Calculated properties

HSE predicts that a Cs-on-Ba substitution (Cs<sub>Ba</sub>) (site 3 of 3) in Nb<sub>2</sub>Ba<sub>4</sub>O<sub>9</sub> (P6<sub>3</sub>/m, #176) (substituted fraction x = 1/8) has a substitutional energy of 4.68 eV.

GGA-PBEsol gives In<sub>7</sub>P<sub>3</sub>As<sub>3</sub>Sb (Imm2, #44) a computed energy of the lowest unoccupied state relative to the highest occupied state of 0.000 eV.

rVV10 predicts that a Ni-on-As substitution (Ni<sub>As</sub>) in AsNbO<sub>4</sub> (P-1, #2) (substituted fraction x = 1/6) has a net spin magnetisation per cell of 3 μ_B and a largest local magnetic moment (spin contribution) of 1.622 μ_B.

PET-MAD-S 1.6 (machine-learned potential) predicts that Zr4PdAu (P4/mmm) has an arithmetic mean of the Voigt and Reuss shear moduli of 32.73 GPa, a Young's modulus (Voigt–Reuss–Hill average) of 88.79 GPa, a stiffness matrix element C11 of 146.5 GPa, a stiffness matrix element C12 of 89.38 GPa, a stiffness matrix element C13 of 95.45 GPa and a stiffness matrix element C33 of 101.2 GPa.